Calculated properties

HISS gives As on Se's site in zinc-blende ZnSe in F-43m (net spin 1 μB at charge 0 and 0 μB at charge -1) (remark: such values missed their lab check) a Franck–Condon relaxation energy in charge state 0 after a vertical transition from charge state -1 of 0.41 eV, a Huang–Rhys factor for lattice relaxation after the charge-state change -1 → 0, evaluated in charge state 0 of 23, an effective phonon energy ħΩ in charge state 0, along the 0/-1 configuration coordinate of 16 meV, a Franck–Condon relaxation energy in charge state -1 after a vertical transition from charge state 0 of 0.61 eV, a Huang–Rhys factor for lattice relaxation after the charge-state change 0 → -1, evaluated in charge state -1 of 24 and an effective phonon energy ħΩ in charge state -1, along the 0/-1 configuration coordinate of 25 meV.

PBEsol ΔSCF on r2SCAN+rVV10 geometries gives a surface Zr atom (bonded to 6 O, and to C of the adsorbate; 1.2 Å below the adsorbate-free surface's top heavy atom) beside intact adsorbed 1,3-dimethylimidazol-2-ylidene on hydroxylated monoclinic ZrO2(-111), with 4.5 bridging OH per nm² (coverage 0.75 per nm²) (remark: its lab check passed, but had no case like this; its calibration, in a metal, may not carry over; a bond of the surface opens; less sure for a transition metal in a compound) a Zr 3d5/2 core ionization energy (relative to the vacuum level of the surface with no adsorbate, calibrated using one experimental peak) of 185.89 eV.